DFT results

[r2SCAN] PaSc3Ru3 in R-3: shear modulus = 47 GPa, Young's modulus = 125 GPa
[r2SCAN] AlCNSi in Pmc21: shear modulus = 151 GPa, Young's modulus = 366 GPa
[r2SCAN] Cu3ErS3 in R-3: shear modulus = 40 GPa, Young's modulus = 103 GPa
[r2SCAN] AcHf2N3 in P-3m1: shear modulus = 142 GPa, Young's modulus = 342 GPa
[r²SCAN+U] BaNi4O8 in R-3m: shear modulus = 46 GPa, Young's modulus = 118 GPa
[r2SCAN] CoTi3S6 in R-3: shear modulus = 55 GPa, Young's modulus = 130 GPa
[r2SCAN] PbSSc2 in R3m: shear modulus = 44 GPa, Young's modulus = 111 GPa
[r2SCAN] CCdN2 in R-3m: shear modulus = 24 GPa, Young's modulus = 65 GPa
[r2SCAN] Cd4CuSe5 in I-4m2: shear modulus = 14 GPa, Young's modulus = 39 GPa
[r2SCAN] Ag3P11 in Cm: shear modulus = 36 GPa, Young's modulus = 90 GPa
[PBEsol] In2OY6 in Fm-3m: shear modulus = 39 GPa, Young's modulus = 99 GPa
[r2SCAN] O8S2Zr in Pnma: shear modulus = 41 GPa, Young's modulus = 106 GPa
[r²SCAN+U] Na5Mn3Sb2O10 in P1: shear modulus = 50 GPa, Young's modulus = 126 GPa
[r2SCAN] BaHfSi3O9 in P-6c2: shear modulus = 54 GPa, Young's modulus = 139 GPa
[r2SCAN] BaO6Ta4 in P4/mmm: shear modulus = 136 GPa, Young's modulus = 338 GPa
[r²SCAN+rVV10] AlCuHg2Te4 in I-42m: shear modulus = 18 GPa, Young's modulus = 49 GPa
[r2SCAN] GeNiV in Pnma: shear modulus = 86 GPa, Young's modulus = 218 GPa
[r2SCAN] RhSc3Si3 in Pnma: shear modulus = 81 GPa, Young's modulus = 201 GPa
[r2SCAN] LiMgZr in P4/nmm: shear modulus = 23 GPa, Young's modulus = 56 GPa
[r²SCAN+rVV10] B2MgO6Sr2 in C2/m: shear modulus = 56 GPa, Young's modulus = 144 GPa
[r²SCAN+rVV10] In2Pt2Sc in Pmmn: shear modulus = 38 GPa, Young's modulus = 105 GPa
[r²SCAN+rVV10] Cu2In2S6Si in Cc: shear modulus = 29 GPa, Young's modulus = 73 GPa
[r2SCAN] Zr3GaC4 in Pm-3m: shear modulus = 130 GPa, Young's modulus = 322 GPa
[r2SCAN] HgNSr3 in Pm-3m: shear modulus = 33 GPa, Young's modulus = 79 GPa